A neutral O vacancy (next to 2 Ti) in Sr2NbTiO6 in P4/mmm (30-atom cell, from the pure elements) was studied in r2SCAN, where its defect formation enthalpy ΔHf equals 6.56 eV.
Within r2SCAN, neutral antisite Se on the S sublattice (site 2 of 5) in Zn6S5Se in No. 8 (24-atom simulation cell, with respect to the elemental phases) is found to have a defect formation enthalpy ΔHf of 0.35 eV.
A neutral missing C atom (next to 4 Mo and 2 W) in WMoC in No. 18 (24-atom simulation cell, with respect to the elemental phases) was studied in PBE (remark: doubtful: it includes the strain energy of another functional's geometry), where its defect formation enthalpy ΔHf equals 0.84 eV.
A neutral missing O atom (site 3 of 4) in Re2MoO9 in No. 65 (24-atom simulation cell, with respect to the elemental phases) was studied in PBEsol (remark: doubtful), where its defect formation enthalpy ΔHf equals 3.44 eV.
Neutral H at an interstitial site in lithium niobite in No. 194 (+1% biaxial (0001) strain, 32-atom supercell, elemental reference states) was studied in SevenNet-l3i5 (machine-learned potential), where its defect formation enthalpy ΔHf equals 1.91 eV.
Within PBEsol, a neutral Si vacancy (site 2 of 2) in Pt8GeSi3 in C2/m (24-atom cell, from the pure elements) is found to have a defect formation enthalpy ΔHf of 3.19 eV.
A neutral Ge-on-Ca antisite (site 2 of 2) in Ca2GeO4 in P21/c (28-atom cell, from the pure elements) was studied in r2SCAN, where its defect formation enthalpy ΔHf equals 5.40 eV.
Within r2SCAN, a neutral missing Al atom in InAlSb2 in No. 160 (28-atom simulation cell, with respect to the elemental phases) is found to have a defect formation enthalpy ΔHf of 2.93 eV.
Within LDA, a neutral missing Si atom (next to 4 Ge, 1 Si and 5 W) in W3Ge2Si4 in No. 42 (27-atom simulation cell, with respect to the elemental phases) (remark: doubtful: it includes the strain energy of another functional's geometry) is found to have a defect formation enthalpy ΔHf of 2.25 eV.
Neutral H at an interstitial site in cubic silver oxide in No. 224 (24-site supercell, μ_O at the O-rich limit) was studied in RPBE (remark: doubtful: it includes the strain energy of another functional's geometry), where its defect formation enthalpy ΔHf equals -0.02 eV.
Neutral antisite Br on the Cl sublattice (site 1 of 2) in Li5Cl4Br in No. 139 (50-atom simulation cell, with respect to the elemental phases) was studied in PBEsol, where its defect formation enthalpy ΔHf equals 0.45 eV.
Within PBE, neutral antisite Pt on the Co sublattice in PtCoO2 delafossite (28-atom simulation cell, with respect to the elemental phases) (remark: doubtful: it includes the strain energy of another functional's geometry) is found to have a defect formation enthalpy ΔHf of 4.06 eV.
Within PET-OMat-S (machine-learned potential), neutral antisite Ti on the Pb sublattice in Pb2HfTiO6 in No. 25 (30-atom simulation cell, with respect to the elemental phases) is found to have a defect formation enthalpy ΔHf of -1.26 eV.
Within PBEsol, a neutral Cl-on-Li antisite in Li2FeCl4 in Cmmm (28-atom cell, from the pure elements) is found to have a defect formation enthalpy ΔHf of 3.79 eV.
Neutral antisite Ag on the Pb sublattice in Ag5Pb2O6 in No. 162 (26-atom simulation cell, with respect to the elemental phases) was studied in LDA (remark: doubtful: it includes the strain energy of another functional's geometry), where its defect formation enthalpy ΔHf equals 3.53 eV.
A neutral missing Cs atom (site 2 of 2) in Cs6AuCuO2 in No. 187 (30-atom simulation cell, with respect to the elemental phases) was studied in MACE-MPA-0 (machine-learned potential), where its defect formation enthalpy ΔHf equals 0.92 eV.
A neutral Ge-on-Mo antisite (next to 3 Ge and 7 Si) in W2Mo2Ge3Si5 in Pm (24-atom cell, from the pure elements) was studied in PET-MAD-S 1.6 (machine-learned potential), where its defect formation enthalpy ΔHf equals 5.04 eV.
A neutral missing Mo atom in MoWN2 in No. 187 (32-atom simulation cell, with respect to the elemental phases) was studied in PET-MAD-S 1.6 (machine-learned potential), where its defect formation enthalpy ΔHf equals -1.16 eV.
Within PBEsol, a neutral native O interstitial in HfZrGe2O8 in No. 82 (24-atom simulation cell, with respect to the elemental phases) (remark: doubtful: it includes the strain energy of another functional's geometry) is found to have a defect formation enthalpy ΔHf of 1.74 eV.
Within PBEsol, a neutral Mg vacancy (site 2 of 3) in MgZnO2 in P3m1 (36-atom cell, from the pure elements) is found to have a defect formation enthalpy ΔHf of 8.52 eV.
A neutral Pt vacancy (next to 1 Ge, 2 Pd, 2 Pt and 5 Si) in Pt3PdGeSi3 in Pm (32-atom cell, from the pure elements) was studied in PBEsol, where its defect formation enthalpy ΔHf equals 2.24 eV.
Within PET-OMat-S (machine-learned potential), neutral antisite Se on the S sublattice (site 2 of 3) in Mo2S3Se in No. 164 (36-atom simulation cell, with respect to the elemental phases) (remark: doubtful: it includes the strain energy of another functional's geometry) is found to have a defect formation enthalpy ΔHf of 0.41 eV.
Within PBE+D3(BJ), a neutral missing Se atom (site 5 of 7) in Mo4Se7Te in No. 6 (24-atom simulation cell, with respect to the elemental phases) is found to have a defect formation enthalpy ΔHf of 3.26 eV.
Within optB88-vdW, neutral antisite Sn on the S sublattice (site 3 of 4) in SnMo3S8 in No. 187 (36-atom simulation cell, with respect to the elemental phases) (remark: doubtful: it includes the strain energy of another functional's geometry) is found to have a defect formation enthalpy ΔHf of 3.24 eV.
Neutral H at an interstitial site in InGaAl4N6 in No. 8 (36-atom simulation cell, with respect to the elemental phases) was studied in MACE-MPA-0 (machine-learned potential), where its defect formation enthalpy ΔHf equals 0.88 eV.
Within PBEsol, neutral antisite Ga on the In sublattice in InGaP2 in No. 156 (36-atom simulation cell, with respect to the elemental phases) is found to have a defect formation enthalpy ΔHf of -0.49 eV.
Neutral antisite Al on the Sc sublattice (site 2 of 2) in Sc3AlN4 in No. 47 (+0.75% biaxial strain in the (100) plane (cubic {110}), 32-atom supercell, referenced to the pure elements) was studied in PET-OMAD-S (machine-learned potential), where its defect formation enthalpy ΔHf equals 2.30 eV.
A neutral missing N atom in a sheet of boron nitride (+1.6% in-plane biaxial strain, 32-atom supercell, N-rich conditions) was studied in PBE (remark: doubtful: it includes the strain energy of another functional's geometry), where its defect formation enthalpy ΔHf equals 8.06 eV.
Neutral antisite Si on the Ge sublattice (next to 2 Ge and 2 Si) in Ge3Si in No. 44 (32-site supercell, μ_Ge at the Ge-rich limit) was studied in PBEsol (remark: doubtful), where its defect formation enthalpy ΔHf equals -0.13 eV.
A neutral missing Se atom in Zn2SeTe in No. 160 (28-atom simulation cell, with respect to the elemental phases) was studied in MACE-MPA-0 (machine-learned potential), where its defect formation enthalpy ΔHf equals 3.30 eV.
Within PBE+D3(BJ), neutral antisite Mo on the W sublattice (next to 4 S and 2 Se) in W2Mo2S5Se3 in No. 6 (24-atom simulation cell, with respect to the elemental phases) is found to have a defect formation enthalpy ΔHf of -0.22 eV.
Within rev-vdW-DF2, a neutral missing Ga atom in GaBS2 in No. 187 (32-atom simulation cell, with respect to the elemental phases) is found to have a defect formation enthalpy ΔHf of 3.10 eV.